* tetragonal LiCr4N5 (I4/m): r2SCAN shear modulus G 167 GPa, Young's modulus E 406 GPa
* hexagonal SrLaCu4(10-12) slab (P6/mmm): r2SCAN surface formation energy 0.83 J m⁻²
* Ba12CoMo11O48 (C2): r2SCAN+U E_f -2.55 eV/atom
* orthorhombic Pb2TiS4 (Pbam): G₀W₀@r2SCAN (with r2SCAN's spin-orbit coupling added) calculated direct QP gap (G₀W₀+SOC) 1.38 eV, calculated minimum direct gap minus fundamental gap from G0W0 with spin-orbit coupling 0.10 eV
* Mn5Ga3Ge2 (Cmcm): r2SCAN (remark: the magnetic order is undecided) largest atom-resolved magnetic moment 3.52 μB, magnetization 0.00 T, modulus of the electron spin polarization P(EF) 0.00 %, ferromagnetic stabilization energy relative to the lowest competing magnetic order -15 meV per magnetic atom
* rhombohedral LaFeO3 (R-3c): HSE06 calculated band gap 3.73 eV
* monoclinic Li2GeSe3 (Cc): r2SCAN+rVV10 bulk modulus B 32 GPa
* trigonal ZnThN2 (P3m1): a calculation of effective masses (r2SCAN on HSE06's structure, without spin-orbit coupling) energy of the lowest opposite-spin conduction state above the conduction band minimum 0.00 eV, vertical energy gap from the conduction band edge to the next band up 2.17 eV, minimum splitting between the top two valence bands near the VBM 0.36 eV, hole effective mass in the lightest direction 0.68 m₀, largest principal effective mass of holes 0.92 m₀, depth of the highest opposite-spin valence state below the valence band maximum 0.00 eV